Computed values

LaIrSb [P63/mmc], on the lattice of LaNiSb | HSEsol+SOC | theoretical band gap Eg 0.00 eV
Zr2MoCN [C2] | HSE06 | theoretical band gap Eg 0.00 eV
NaAgAl2S2Te2 [#5] | DD-RSH-CAM | theoretical band gap Eg 3.22 eV
Pb3Ta2O8 [R-3m], on the lattice of Ba3Ta2O8 | DD-RSH-CAM+SOC | theoretical band gap Eg 4.98 eV
CsPN2 [#227] | GAM | theoretical band gap Eg 2.21 eV
Ti4Cr [#87], +3% biaxial (001) strain at constant perpendicular cell length | HSE06 | theoretical band gap Eg 0.00 eV
Ni3C [#167], under biaxial strain of +2.4% in the (0001) plane | HSE06 | theoretical band gap Eg 0.00 eV
KAlS2 [#115] | WC | theoretical band gap Eg 1.96 eV
alpha-Bi2O3, under biaxial strain of +0.8% in the (001) plane | B3LYP | theoretical band gap Eg 3.82 eV; vs experimental value: unstrained Bi2O3 (α, monoclinic, P21/c): band gap 2.85 eV
LaZn2GaAl [#44] | WC | theoretical band gap Eg 0.00 eV
SrCaSb2O4Cl2 [#38] | evGW0@r2SCAN | theoretical band gap Eg 5.15 eV
CsVS3 [#20] | HSE06 | theoretical band gap Eg 0.33 eV